{"formula": "free-standing (-101) slab of monoclinic (P21/c) HfO2 with 8 cation layers", "case": "adsorbate density 1 NH3/35 Å² on each face", "xc": "one-shot HSE06 on r²SCAN+rVV10 orbitals and geometries", "remark": "not checked against measurements; sensitive to the arrangement of H; the k-mesh can miss a band edge", "electron affinity (from the bulk band edge, face with the higher vacuum level) [eV]": 1.37, "electron affinity (from the bulk band edge, face with the lower vacuum level) [eV]": 0.59}
{"formula": "a free-standing (001) film of 6 cation layers cut from monoclinic (P21/c) Hf0.5Zr0.5O2", "case": "Hf and Zr in alternate planes, with 2 H2O taken up on each face per 27 Å² cell", "xc": "HSE06 on r²SCAN+rVV10 geometries", "remark": "not checked against measurements; sensitive to the arrangement of H; the k-mesh can miss a band edge", "electron affinity (from the bulk band edge, face with the higher vacuum level) [eV]": 1.74, "electron affinity (from the bulk band edge, face with the lower vacuum level) [eV]": 1.50}
{"formula": "a free-standing (100) film of 6 cation layers cut from antipolar orthorhombic (Pbca) ZrO2", "case": "indexed on a 10.1 × 5.3 × 5.1 Å cell, with 2 HF taken up on each face per 27 Å² cell", "xc": "r²SCAN+rVV10", "remark": "not checked against measurements; sensitive to the arrangement of H; the k-mesh can miss a band edge", "electron affinity (from the bulk band edge, mean of both faces) [eV]": 3.68}
{"formula": "free-standing rock-salt (Fm-3m) MgO(210) slab with 19 cation layers", "case": "uncovered surfaces", "xc": "r²SCAN+rVV10", "remark": "not checked against measurements; the k-mesh can miss a band edge", "electron affinity (from the bulk band edge, mean of both faces) [eV]": -0.11}
{"formula": "β-Ga2O3(-201) slab in vacuum (6 cation layers, bulk space group C2/m)", "case": "planes indexed in a 12.2 × 3.0 × 5.8 Å lattice, (2×1) surface mesh, loading of 1 H2O/45 Å² on each face", "xc": "r²SCAN+rVV10", "remark": "not checked against measurements; sensitive to the arrangement of H; the k-mesh can miss a band edge", "electron affinity (from the bulk band edge, mean of both faces) [eV]": 4.84}
{"formula": "free-standing rutile (P42/mnm) TiO2(110) slab with 4 cation layers", "case": "2×1 cell, with 1 × (O replaced by 2 F) on each face per 38 Å² cell", "xc": "one-shot HSE06 on r²SCAN+rVV10 orbitals and geometries", "remark": "not checked against measurements; one-shot gaps come out too wide in this compound; the k-mesh can miss a band edge", "electron affinity (from the bulk band edge, mean of both faces) [eV]": 4.95}